{"compound": "gas-phase dissociative electron attachment e⁻ + ScCl2(NMe2) → ScCl2 + NMe2⁻", "method": "B2GP-PLYP-D3(BJ)//ωB97X-D3(BJ)", "remark": "not checked against measurements", "thermochemical threshold Eth(0 K) [eV]": 3.66}
{"compound": "amorphous ternary oxide containing indium and zinc in a mole ratio of 2 to 1", "system": "O atom (bonded to 2 In and 2 Zn; 2.89 Å from the defect) at interstitial H (charge -1; as H on metal; nearest metals Zn at 1.6 Å, Zn at 1.8 Å, Zn at 2.9 Å, In at 2.9 Å and In at 3.1 Å)", "method": "r²SCAN", "remark": "such values missed their lab check; a learned potential made the glass; usually not the lowest form at this charge", "¹⁷O quadrupolar coupling constant C_Q [MHz]": 1.68, "EFG tensor asymmetry": 0.14}
{"compound": "Mo/Re(0001) (single adatom, B step, triangular microfacet)", "method": "transition-state theory on RPBE with r2SCAN+rVV10's prefactor", "remark": "the same calculation in r2SCAN+rVV10 missed its lab check on barriers; the prefactor is assumed, and may be tenfold off", "step-down rate per path via exchange with a step-edge atom at 25 °C [s⁻¹]": 0.0016, "step-down rate per path via exchange with a step-edge atom at 100 °C [s⁻¹]": 1.8, "step-down rate per path via exchange with a step-edge atom at 250 °C [s⁻¹]": 5400, "step-down rate per path via exchange with a step-edge atom at 400 °C [s⁻¹]": 460000}
{"compound": "amorphous ternary oxide containing indium and zinc in a mole ratio of 1 to 2", "system": "Zn atom (bonded to 4 O; to 5 O without the defect; 2.11 Å from the defect) at an O vacancy with one H 2.5 Å away (charge -1; as H on metal; the missing O was bonded to 1 In and 3 Zn; the metals nearest to the vacant site are In at 1.6 Å, Zn at 1.8 Å, Zn at 1.8 Å, Zn at 2.1 Å and In at 3.4 Å)", "method": "r²SCAN", "remark": "not checked against measurements; a learned potential made the glass; it may ionize in a larger cell; metals trap two of the electrons, and in HSE06 such forms are almost never as stable as charge +1; without the cell's charged background, about 0.2 eV higher per unit of positive charge; with the core hole its sign may differ", "Zn 1s binding energy shift without final-state effects, relative to the Zn average in the defect-free film [eV]": 0.52, "initial-state Zn 1s core-level shift (CLS) from the same atom's binding energy in the pristine structure [eV]": 0.36}
{"compound": "monoclinic gallia", "system": "hydrogen at an interstitial site paired with a carbon-for-oxygen substitution, on the O site with 3 Ga neighbours at a mean 1.91 Å, net spin 0 μB at charge +3 and 1 μB at charge +2, in a metastable form at charge +3", "method": "HISS", "remark": "it has rearranged away from the named sites; one charge is never the lowest (negative U); such values missed their lab check", "structural relaxation energy of the q = +3 state from the atomic positions of the q = +2 state [eV]": 1.77, "Huang–Rhys factor in charge state +3, starting from the geometry of charge state +2": 48, "effective phonon energy ħΩ in charge state +3, along the +3/+2 configuration coordinate [meV]": 33, "structural relaxation energy of the q = +2 state from the atomic positions of the q = +3 state [eV]": 1.58, "Huang–Rhys factor in charge state +2, starting from the geometry of charge state +3": 46, "effective phonon energy ħΩ in charge state +2, along the +3/+2 configuration coordinate [meV]": 31}
{"compound": "adsorbate-free Pt(111) surface", "system": "ordered monolayer of the sulfonic acid C8H18O3S (R-SO3H → RSO3* + ½ H2, R = octyl)", "method": "optB88-vdW on rev-vdW-DF2 geometries", "remark": "this kind of calculation missed its lab check; at one density or more, includes a rearrangement of the surface", "coverage Γ of lowest E per molecule (tested at 3.75, 4.28 and 5) [molecules/nm²]": 4.28}
{"compound": "Ni2Al3", "space_group": "P-3m1, No. 164", "system": "free-standing [0001] NW (diameter 1.19 nm), 40 atoms per repeat, as Al24Ni16", "method": "RPBE on rescaled r2SCAN geometries", "N(EF) [states/(eV atom)]": 0.521}
{"compound": "bare Mo(110) slab", "system": "surface Mo atom (bonded to 10 Mo, and to Mg of the adsorbate; 0.1 Å below the adsorbate-free surface's top heavy atom) beside intact adsorbed MgCp2, coverage 0.89 per nm²", "method": "r2SCAN+rVV10", "remark": "partly dissociated, with a bond stretched by over 18%", "Mo-Mo bond length (min) [Å]": 2.58, "largest bonded Mo–Mo distance [Å]": 3.25, "d(Mo–Mg_ads) [Å]": 2.67}
{"compound": "amorphous In-Ga-Zn oxide (In:Ga:Zn = 3:2:1)", "system": "In atom (bonded to 6 O; 2.66 Å from the defect) at interstitial H (charge -1; as H on metal; nearest metals In at 1.8 Å, In at 1.9 Å, In at 2.7 Å, In at 3.0 Å and Zn at 3.2 Å)", "method": "r²SCAN", "remark": "such values missed their lab check, which had only other elements; a learned potential made the glass; usually not the lowest form at this charge", "¹¹⁵In quadrupolar coupling constant C_Q [MHz]": 357, "EFG tensor asymmetry": 0.64}
{"compound": "a-InGaZnO (In:Ga:Zn = 1:3:6)", "system": "O atom (of a hydroxyl; neighbours Zn at 1.96 Å (which has 4 O), In at 2.03 Å (4 O); H at 0.993 Å; 0.99 Å from the defect) at interstitial H (charge +1; as a hydroxyl; nearest metals Zn at 2.5 Å, Ga at 2.7 Å, In at 2.8 Å, Zn at 3.0 Å and Zn at 3.1 Å), 1 eV broadening, energy scale calibrated to ZnO's measured peak", "method": "r2SCAN with half a core hole", "remark": "such values missed their lab check; a learned potential made the glass", "O K-edge onset energy (σ = 0.25 Mb) [eV]": 532.60, "O K-edge XAS centroid (528–548 eV) [eV]": 540.43, "position of the 1st of 4 absorption peaks at the O K edge [eV]": 536.3, "O K-edge photoabsorption peak location (no. 2 of 4) [eV]": 538.6, "O K-edge absorption peak energy (3rd of 4 peaks) [eV]": 541.0, "energy position of peak 4 of 4 in the O K-edge X-ray absorption near-edge structure [eV]": 544.3}
{"compound": "stepped Rh(211) with one Rh atom at a depth of 0.7 Å replaced by Sc", "method": "rev-vdW-DF2", "vertical offset of Sc above the highest atoms of the clean substrate [Å]": -0.39, "off-centre displacement of the scandium atom [Å]": 0.33, "shortest d(Sc–Rh) [Å]": 2.66, "Sc Bader charge [e]": 1.47, "maximum host-atom displacement [Å]": 0.05}
{"compound": "*CH2CHCHCH + *O → *CH2CHCCH + *OH on Ir(100)", "method": "r2SCAN+rVV10//rev-vdW-DF2", "remark": "not checked against measurements", "reaction energy relative to isolated adsorbed species, without coadsorbate interactions [eV]": -0.44}
{"compound": "free-standing ZrO2 slab (parent phase: polar orthorhombic Pca21, orientation: (100), cation layers: 6)", "system": "polar axis c, 1×2 cell, bare, doped with 1 Al for Zr and 1 F for O per 51 Å² cell, dopants in the middle layers", "method": "r2SCAN on r2SCAN+rVV10 geometries", "remark": "not checked against measurements; the doped film is only metastable", "Al solution energy with corundum Al2O3 and HF as sources and monoclinic ZrO2 and H2O as sinks [eV per Al]": -0.164, "magnitude of the dopant-induced change in the vacuum potential step across the slab [eV]": 0.05}
{"compound": "the aqueous cleavage of the In-N bond of In(NH2)2(NH3)-NHIn(NH2)2(NH3) (a cluster model of InN) by H2O2 (keeping its O-O bond)", "system": "3 further explicit waters, etchant at 1 mol/L, a path on which the metal first binds the new group", "method": "r2SCAN-D4/SMD//B3LYP-D4", "remark": "this method missed its lab check; the change with temperature is unreliable; the metal has fewer neighbors than in many solids, so may react far more easily than its film; the metal may hold too few waters; ωB97M-V's barriers on metals are below measured ones; forms with a further bridge, which can be much lower, were left out", "lg(k/s⁻¹) per bond from Eyring theory at 80 °C and c(etchant) = 1 mol/L": 6.1}
{"compound": "reaction of MoO2Cl2 with HBr to form MoO2BrCl and HCl in the gas phase", "method": "ωB97M-V//ωB97X-D3(BJ)", "remark": "this method missed its lab check on transition metals' reaction enthalpies", "enthalpy change from reactants to products at 298 K [kJ mol⁻¹]": -3.7, "Gibbs free energy of reaction at 100 °C and 1 bar [kJ mol⁻¹]": -5.4, "Gibbs free energy of reaction at 200 °C and 1 bar [kJ mol⁻¹]": -5.8, "Gibbs free energy of reaction at 300 °C and 1 bar [kJ mol⁻¹]": -6.2, "Gibbs free energy of reaction at 400 °C and 1 bar [kJ mol⁻¹]": -6.6}
{"compound": "hydroxylated wurtzite ZnO(0001), with 5.6 bridging OH per nm²", "system": "reaction OH* + H2S → SH* + H2O (surface group's replacement), 1.08 nm² cell", "method": "r2SCAN+rVV10", "remark": "the polar slab has an unscreened field; the saddle covers only a later part of the step", "TS distance between the Zn and S atoms that become bonded [Å]": 2.69, "TS bond distance H-O, shorter of the two bonds formed in the reaction [Å]": 0.96, "TS bond distance H-O, longer of the two bonds formed in the reaction [Å]": 1.38, "TS bond length of the S–H bond that is cleaved [Å]": 3.45, "TS bond length of the O–H bond that is cleaved [Å]": 1.08, "TS bond length r(Zn–O), shortest of 3 bonds broken in the reaction [Å]": 2.01}
{"compound": "α-cristobalite SiO2(101) terminated by 4.9 non-geminal single silanol groups per nm²", "system": "reaction O-MoCl4* + H2O2 → O-MoCl3(OOH)* + HCl (co-reactant's ligand exchange; following O-H* + MoCl5 → O-MoCl4* + HCl; the grafted Mo is bonded to one O of the surface), 1.63 nm² cell", "method": "HSE06-D3(BJ)//r2SCAN+rVV10 with a ωB97M-V cluster correction", "remark": "r2SCAN+rVV10 missed its lab check on barriers; a lower path may exist; other bonds change too; the saddle may be that of another motion", "barrier for the back reaction of the adsorbed products [eV]": 0.18, "energetic span of the reaction path, desorption included (largest rise from any state to a later one) [eV]": 1.17}
{"compound": "monoclinic ZrO2", "space_group": "P21/c", "system": "Cl on O's site next to N on O's site, charge -1, spin 1/2, on the O site with 4 Zr at a mean 2.21 Å and the O site with 3 Zr at a mean 2.09 Å, about C1 symmetry, nucleus: Zr with 7 O at 2.04 to 2.31 Å, 3.27 Å from the atom with the most spin", "method": "r2SCAN on HSE06 geometries", "N↑ − N↓ in the atom's Voronoi cell [electrons]": 0.022}
{"compound": "the reaction SiH2Cl2* → SiH2Cl* + Cl* on Si-terminated C54-TiSi2(111) precovered with 5.9 I per nm²", "system": "1.36 nm² cell", "method": "harmonic transition-state theory on r2SCAN+rVV10//rev-vdW-DF2", "remark": "the same calculation in rev-vdW-DF2 missed its lab check on clean surfaces' barriers; the surface itself rearranges; the layer has a lower arrangement that the search missed; counts from the reactant's rearranged layer; the saddle is mainly another motion than the bond's breaking", "log10 of the reverse rate constant in s⁻¹ at 300 °C, per site at unit coverages": 2.8}
{"compound": "zinc-blende InP", "space_group": "F-43m", "system": "Si on In's site next to a vacancy of In, charge -1, spin 1/2, about C1 symmetry, nucleus: P with 4 In at 2.56 to 2.57 Å, 4.09 Å from the atom with the most spin", "method": "PBEsol on HSE06 geometries", "remark": "the isotropic part lacks core polarization; in a test radical the isotropic part was over 25% off the all-electron value", "³¹P Fermi contact hyperfine constant [MHz]": 29.0, "dipolar ³¹P hyperfine coupling T (A∥ = A_iso + 2T) [MHz]": 17.3}
{"compound": "ordered In0.5Al0.5P", "space_group": "P-4m2, No. 115", "system": "tungsten-for-indium substitution", "method": "HSE", "remark": "spin-orbit coupling matters here, and is left out; less sure for a partly filled d or f shell", "(1+/0) CTL above the VBM [eV]": 1.33, "(1+/0) CTL below the CBM [eV]": 0.94, "(0/1-) CTL above the VBM [eV]": 1.92, "(0/1-) CTL below the CBM [eV]": 0.34}
{"compound": "amorphous Ga-Zn oxide (Ga:Zn = 5:1)", "system": "O atom (bonded to 3 Ga and 1 Zn at 1.88 to 2.28 Å), defect-free, quenched sample 5", "method": "r2SCAN with semicore states", "remark": "such values missed their lab check; a learned potential made the glass; the sign means little, as η is near 1", "¹⁷O quadrupolar coupling constant C_Q [MHz]": 3.18}
{"compound": "bixbyite-structure Y2O3(111) surface hydroxylated with 3.1 bridge-bonded OH per nm²", "system": "reaction O-Y(MeCp)2* + H2O → O-Y(MeCp)(OH)* + MeCpH (co-reactant's ligand exchange; following O-H* + Y(MeCp)3 → O-Y(MeCp)2* + MeCpH; the grafted Y is bonded to one O and one OH of the surface), 1.94 nm² cell", "method": "RPBE//r2SCAN+rVV10", "remark": "r2SCAN+rVV10 missed its lab check on barriers; the barrier may be largely the molecule's release from another site", "transition-state energy relative to the adsorbed state [eV]": 0.85, "saddle-point energy relative to the separated reactants [eV]": 0.36, "barrier for the back reaction of the adsorbed products [eV]": 0.33}
{"compound": "tellurium-doped diamond (Fd-3m, 0.781% of C sites substituted, 1.4×10²¹ cm⁻³)", "system": "periodic array of neutral dopants, at the undoped r2SCAN lattice, site symmetry 3m", "method": "r²SCAN", "remark": "another form is close in energy, and other methods may prefer it", "average linear lattice strain if the cell were allowed to relax [%]": 0.899, "Δa/a per unit doping concentration [Å^3]": 6.49}
{"compound": "hexagonal La2O3", "space_group": "P-3m1", "system": "N on O's site next to Si on La's site, charge -1, spin 1/2, on the O site with 4 La at a mean 2.39 Å, about C1 symmetry, nucleus: La with 7 O at 2.32 to 2.79 Å, 3.86 Å from the atom with the most spin", "method": "HSE", "remark": "this charge is never the stable one; the cell is far too small for this state", "N↑ − N↓ in the atom's Voronoi cell [electrons]": 0.005, "d-orbital spin population in the atom's PAW sphere [electrons]": 0.003, "atomic f spin population ρf (PAW sphere) [electrons]": 0.002}
{"compound": "ZnInGaO4 (IGZO)", "space_group": "R3m, No. 160", "system": "vanadium-for-zinc substitution, ordered model, charge +1, 2 unpaired electrons", "method": "r2SCAN + T-matrix", "remark": "not checked against measurements; the defect's scattering is probably a little low; a charged defect's resonance can depend on the cell's size; leaves out scattering by the defect's spin or reorientation; the real, disordered material conducts heat much less well", "lowest resonant phonon-scattering frequency, sharp or broad, from the scattering phase shifts [THz]": 3.0}
{"compound": "hexagonal gallium mononitride", "system": "silver at an interstitial site, charge +2, spin 1/2, about Cs symmetry, nucleus: Ga with 4 N at 1.85 to 2.11 Å, 1 Ag at 2.35 Å and 3 Ga at 2.58 to 2.67 Å, part of the defect, 3.54 Å from the atom with the most spin", "method": "HSE", "remark": "the isotropic part lacks core polarization", "A_iso(⁶⁹Ga) [MHz]": 13.9, "b(⁶⁹Ga) (axial hf term, A∥ = a + 2b) [MHz]": 0.65}
{"compound": "Sn-doped m-ZrO2 (P21/c), 6.25 cat% Sn", "system": "clamped to the polar phase's (111) plane at 0% biaxial strain, in its own lowest orientation, one quasi-random Zr30Sn2O64 cell", "method": "LDA", "remark": "not checked against measurements; the monoclinic phase is strongly distorted", "pseudocubic lattice parameter, shortest axis [Å]": 5.041, "median of the three pseudocubic lattice parameters [Å]": 5.148, "largest of the three pseudocubic cell lengths [Å]": 5.346}
{"compound": "bare Ru(0001)", "system": "ordered monolayer of the thiol C18H38S (R-SH → RS* + ½ H2, R = octadecyl), 5.29 molecules per nm², 1 per cell", "method": "rev-vdW-DF2", "remark": "this kind of calculation missed its lab check; such tilts were far too large", "tail-group tilt (from surface normal) [°]": 2}
{"compound": "fluorinated anatase TiO2(101) at an F density of 10.3 per nm²", "system": "reaction Ti(NH3)2* + 4 F* → Ti vacancy + TiF4(NH3)2(g) at a top Ti atom (originally bonded to 4 O and 2 F), 1.16 nm² cell", "method": "r2SCAN+rVV10", "remark": "not checked against measurements; a state may be metastable", "energy change on desorption of the etch product [eV]": 3.55}
{"compound": "short-circuited TiN(111)/Pca2_1-ZrO2(001)/TiN(111) heterostructure with each electrode terminated by its Ti plane", "system": "8 cation planes thick, rock-salt TiN strained to fit the film, abrupt single-domain model, polarization counted from cubic fluorite, with 1/2 O removed and 1/2 N added for each outermost cation at its top interface, at the top electrode", "method": "spin-polarized r2SCAN+rVV10 on geometries relaxed without spin", "remark": "the same calculation in r2SCAN+rVV10 missed its lab check; a band edge is near the Fermi level in r2SCAN+rVV10, so carriers may spill into the film; electrons in the film probably pin an interface's barrier; includes any change in the interface's bonding", "electron barrier change ΔΦn upon polarization switching (away from the electrode minus toward it) [eV]": 0.76}
{"compound": "gaseous GaMeBr2", "system": "name: dibromo(methyl)gallium", "method": "G0W0@ωB97X-D3(BJ)//ωB97X-D3(BJ)", "remark": "not checked against measurements", "binding energy of occupied level 2, counted from the highest, with levels of like energy grouped [eV]": 10.6, "binding energy of occupied level 3, counted from the highest, with levels of like energy grouped [eV]": 10.8, "binding energy of occupied level 4, counted from the highest, with levels of like energy grouped [eV]": 11.3, "binding energy of occupied level 5, counted from the highest, with levels of like energy grouped [eV]": 12.0, "binding energy of occupied level 6, counted from the highest, with levels of like energy grouped [eV]": 14.9, "binding energy of occupied level 7, counted from the highest, with levels of like energy grouped [eV]": 15.1}